Simulation summary

| Compound | Symmetry | Functional | Result |
|---|---|---|---|
| cubic intermetallic ScTiCo2 | Fm-3m | r²SCAN | density ρ 6.10 g/cm³; E_hull (compound itself excluded from the hull) 33 meV/atom; E_coh 4.88 eV atom⁻¹; DOS at E_F 0.36 per eV per atom |
| tetragonal potassium tetrabromoplatinate (K2PtBr4) | P4/mmm | r²SCAN | density ρ 4.13 g/cm³; E_hull (compound itself excluded from the hull) 12 meV/atom; E_coh 3.12 eV atom⁻¹ |
| cubic cesium beryllium phosphate (CsBePO4) | F-43m | r²SCAN | formation energy from the elements -2.62 eV atom⁻¹ |
| tetragonal SrNi2AsP | P4/nmm | r²SCAN | formation energy from the elements -0.79 eV atom⁻¹ |